Computed values

- NbMn8Fe3 (P3m1): r²SCAN (remark: doubtful: it relaxed to a cell whose proportions differ from the given one's by over 8%) elastic constant C13 32.87 GPa, elastic constant C33 194.9 GPa, elastic constant C44 77.97 GPa, largest spin moment on one atom 3.184 μB, Poisson's ratio (Hill average) 0.116, longitudinal speed of sound in a polycrystal 5.053 km/s
- BaAl2ZrO6 (P4/mmm): LAK hole mass (harmonic mean over directions) 1.965 m_e
- D022 Ni₃Al: SCAN density of states within about 0.2 eV of the Fermi level 1.284 states/eV per atom, mean Fermi velocity 1.799 10⁵ m/s
- MnHg3Se4 (P-43m), +1% biaxial strain in the (111) plane, other dimensions held: GGA-PBEsol density of states within about 0.2 eV of the Fermi level 0.064 states/eV per atom, spin polarisation near the Fermi level 65.31 %, largest spin moment on one atom 4.161 μB, magnetocrystalline anisotropy (positive for an easy axis) 0.000 meV/atom, magnetocrystalline anisotropy per volume (positive for an easy axis) -0.001 MJ/m³, energy relative to the unstrained cell 1.851 meV/atom
- monoclinic ordered Au₂HfSe₂.₅S₀.₅ (Pm, No. 6): LDA (remark: doubtful) extinction coefficient at 589 nm 1.915
- B11 TiAu (P4/nmm, No. 129), +1.6% strain along [001], no Poisson relaxation: PBEsol+DMFT largest lasting moment of a d shell in the paramagnet 0.113 μB, largest instantaneous moment of a d shell 1.659 μB, mass enhancement of the quasiparticles 1.153
- triclinic C₁₀H₁₀FeN₄O₁₀ (P1̄, No. 2), at a pressure of 3 GPa: optB88-vdW largest spin moment on one atom 3.576 μB
- tetragonal Rb₂Sc₂Sb₂S (I4/mmm, No. 139): PET-MAD-S 1.6 (machine-learned potential) shear modulus (Hill average) 19.25 GPa, Young's modulus (Hill average) 47.23 GPa, elastic constant C11 88.55 GPa, elastic constant C12 18.14 GPa, elastic constant C13 7.09 GPa, elastic constant C33 40.02 GPa